Calculated properties

1. TaTiMn4Al2 (P4/mmm): GGA-PBEsol energy of mixing from TiMn2Al and TaMn2Al in the Fm-3m structure 0.464 meV/atom